With r2SCAN+rVV10, we obtain for the polar Pca2₁ phase of ZrO2 with 12.5 cat.% Al and F on 6.25% of anion sites (zero stress, one Zr28Al4O60F4 SQS supercell, coherent switching path through the t-phase) (remark: this method missed its lab check; the polar phase is strongly distorted; a more distorted form of the stress-free polar phase is lower; real films switch at far lower fields) an intrinsic coercive field for forward switching, from the steepest slope of the energy path of 26.7 MV/cm and an intrinsic coercive field from the maximum slope of the switching path, backward of 7.7 MV/cm.
With r2SCAN meta-GGA, we obtain for polar orthorhombic (Pca21) HfO2 with Ce on 12.5% of the cation sites, with the dopants filling adjacent cation planes in turn, normal to the polar phase's c axis (stress-free, Hf28Ce4O64 cell, uniform polarization reversal through the tetragonal structure) (remark: the same calculation in r2SCAN+rVV10 missed its lab check; real films switch at far lower fields) an intrinsic coercive field for forward switching, from the steepest slope of the energy path of 13.1 MV/cm and an intrinsic coercive field from the maximum slope of the switching path, backward of 13.1 MV/cm.
Calculations on wurtzite GaN with Mg on 4.17% of the cation sites and Nb on 2.08% of the cation sites (stress-free, one quasi-random Ga45Mg2NbN48 cell, uniform polarization reversal through the layered hexagonal structure) with DFT (PBEsol) (remark: the same calculation in r2SCAN+rVV10 missed its lab check; real films switch at far lower fields) yield an intrinsic coercive field for forward switching, from the steepest slope of the energy path of 35.6 MV/cm and an intrinsic coercive field from the maximum slope of the switching path, backward of 35.7 MV/cm.
With r2SCAN+rVV10, we obtain for polar orthorhombic (Pca21) Hf0.5Zr0.5O2 with Y on 12.5% of the cation sites and Ta on 12.5% of the cation sites (stress-free, one quasi-random Hf12Zr12Y4Ta4O64 cell, uniform polarization reversal with the polar and spacer layers swapping roles) (remark: this method missed its lab check; another path to the same state is lower; real films switch at far lower fields) an intrinsic coercive field for forward switching, from the steepest slope of the energy path of 12.3 MV/cm and an intrinsic coercive field from the maximum slope of the switching path, backward of 13.3 MV/cm.